{"compound": "BaZn2Sb2", "space_group": "P4/nmm", "system": "(100) slab, 5.0 Å film", "method": "BEEF-vdW", "work function [eV]": 4.07}
{"compound": "NiNbP2", "space_group": "P63/mmc", "system": "(11-20) slab, 8.4 Å film", "method": "vdW-DF2", "work function [eV]": 4.84}
{"compound": "Pt2B", "system": "(010) film, about 8 Å thick, with Pd for the outermost Pt", "method": "HSE", "remark": "doubtful", "work function [eV]": 4.50}
{"compound": "ZrTiAs2", "space_group": "P63mc", "system": "(11-20) surface, 5.5 Å film", "method": "r²SCAN", "work function [eV]": 4.16}
{"compound": "Zr4RuRh", "space_group": "P4/mmm", "system": "(101) surface, 6.2 Å film", "method": "GGA-PBEsol", "work function [eV]": 2.99}
{"compound": "BaSrPt2Ga2", "space_group": "P-3m1", "system": "(11-20) slab, 10.9 Å film", "method": "r²SCAN", "work function [eV]": 3.09}
{"compound": "Ti2WRu", "space_group": "P4/mmm", "system": "(110) slab, 6.5 Å film", "method": "MS0", "work function [eV]": 4.59}
{"compound": "Y3Sc2", "space_group": "R-3m", "system": "(11-20) slab, 5.1 Å film", "method": "LDA", "work function [eV]": 3.13}